optB86b-vdW gives In2TeSeCl2 (Cm) a V/N of 31 A^3/atom.
the Bethe-Salpeter equation (on r2SCAN's bands) predicts that RaBa3Ta2O9 (P-3c1) (gap: G0W0) has a lowest singlet exciton binding energy from the Bethe–Salpeter equation of 0.822 eV, an energy offset ΔE of the lowest optically bright exciton from the lowest singlet state of 124 meV, an energy of the first non-dark singlet exciton relative to the lowest singlet of 124 meV, a first bright exciton's total oscillator strength of 0.25 per nm³, a first bright exciton's oscillator strength in its most strongly absorbed polarisation of 0.4 per nm³ and an E(S_1) − E(T_1) of 150.3 meV.
HSE06 gives Rb2NaBiF6 (Fm-3m) a computed E_g (direct) of 6.52 eV.
r2SCAN+rVV10 predicts that K2Sn2O3 (I2_13) has a formation energy from the elements of -1.6 eV/atom.
r²SCAN predicts that PbLa2S4 (I-42d) has a formation energy from the elements of -2.0 eV/atom.
r²SCAN gives delafossite silver aluminum oxide (R-3m) a formation energy from the elements of -2.2 eV/atom.
r2SCAN+rVV10 gives Zn(IO3)(NO3) (P3) a density of 4.39 g/cc, a formation energy ΔE_cp relative to the most competing phases of 34 meV atom⁻¹ and an atomization energy per atom of 3.41 eV/atom.
r2SCAN+rVV10 gives AuSb3 (Im-3m) a magnetic moment of 0.0 μB/atom.
r2SCAN+rVV10 gives Hg4TaCl6 (Ama2) a density of 6.86 g/cc, a formation energy ΔE_cp relative to the most competing phases of -17 meV atom⁻¹, an atomization energy per atom of 2.80 eV/atom and a DOS at E_F of 0.07 per eV per atom.
r²SCAN gives Li2BeB (R3m) a magnetic moment of 0.0 μB/atom.
r²SCAN gives Li3Tl7 (P6_3mc) a magnetic moment of 0.0 μB/atom.
r2SCAN+rVV10 gives YAgCdP2 (P3m1) a density of 5.98 g/cc, a formation energy ΔE_cp relative to the most competing phases of 52 meV atom⁻¹ and an atomization energy per atom of 3.96 eV/atom.
r2SCAN, for the best-conducting or the mean polarisation predicts that YPd2Ge2 (I4/mmm) (remark: above a zero of ε1 at 2.99 eV that is too damped to count) has an energy of the first plasmon for the polarisation of highest conductivity or averaged over polarisations of 14.74 eV.
r²SCAN predicts that Mn2Rh4SnSb (R-3m) has a V/N of 15 A^3/atom.
r2SCAN+rVV10 gives SnP2O4F5 (P4/nnc) a V/N of 16 A^3/atom.
r²SCAN predicts that CaNiGeH (P4/nmm) (wavelength: 633, thickness: 10) has a minimum plasma energy over polarizations of 1.32 eV, a R at 633 nm of 50 %, a plasmonic FOM (−Re ε/Im ε) at 633 nm of 0.23, a CIELAB L* of 71, an a* of 7 and a colour coordinate b* of 12.